compound & space group & system & theory & remark & E$_{form}$ [eV] \\
\hline
MgCd2Zn3O6 & P3m1 & neutral Mg interstitial, 36-atom cell, from the pure elements & PBEsol+D3(BJ) & doubtful: it includes the strain energy of another functional's geometry & -1.57 \\
HfMoSe3Te & P3m1 & neutral Se-on-Hf antisite, 24-atom cell, from the pure elements & MACE-MPA-0 (machine-learned potential) & doubtful: it includes the strain energy of another functional's geometry & 3.37 \\
Pt2Mo-type VNi$_{2}$ & Immm & Va$_{V}$ (q = 0), Ni-rich case, periodic cell with 27 atoms & PET-OMat-S (machine-learned potential) & - & 1.77 \\
wurtzite magnesium telluride & - & Cu$_{i}$ (q = 0), -0.75% biaxial (0001) strain, 36-atom supercell, Mg-rich conditions & MACE-MPA-0 (machine-learned potential) & - & 1.62 \\
ordered Ta$_{0.5}$Nb$_{0.5}$P & Imm2 & P$_{i}$ (q = 0), 32-atom cell, chemical potentials of the pure elements & optB88-vdW & doubtful: it includes the strain energy of another functional's geometry & 4.06 \\
ordered Sn$_{0.5}$Ge$_{0.5}$Se$_{2}$ & P$\bar{3}$m1 & Vac$_{Ge}$ (q = 0), 36-atom cell, chemical potentials of the pure elements & PET-MAD-S 1.6 (machine-learned potential) & doubtful: it includes the strain energy of another functional's geometry & 1.43 \\
NbTi$_{3}$O$_{8}$ & Cmmm & H$_{i}$ (q = 0), 24-atom cell, chemical potentials of the pure elements & DFT (PBEsol) & - & 0.50 \\
Co3NiSi8 & I4/mmm & neutral Ni-on-Co antisite (site 1 of 2), 24-atom cell, from the pure elements & MACE-MPA-0 (machine-learned potential) & - & 0.34 \\